Within r2SCAN+D4, AlSeBr (space group P3m1) is found to have a formation energy of -1.12 eV per atom.
Mn2VPN4 (space group P21) was studied in r2SCAN meta-GGA, where its formation energy equals -0.71 eV per atom.